Computed values

perturbation theory (r2SCAN) run on tetragonal BeZnSn2As4 (space group I-4) finished: electronic dielectric constant supplied to AMSET = 12.4
perturbation theory (r2SCAN+U) run on triclinic Cu2Zn3Sb4O16 (space group P1) finished: electronic dielectric constant supplied to AMSET = 5.6
perturbation theory (r2SCAN) run on chalcopyrite ZnSnP2, temperature: 600, bands: hse06, carriers: electrons, doping: 19 finished: electronic dielectric constant supplied to AMSET = 10.5
perturbation theory (r2SCAN) run on tetragonal ordered BeSn0.5Si0.5As2 (space group I-4) finished: electronic dielectric constant supplied to AMSET = 10.6
perturbation theory (r2SCAN) run on orthorhombic BaCuScS3 (space group Cmcm) finished: electronic dielectric constant supplied to AMSET = 6.9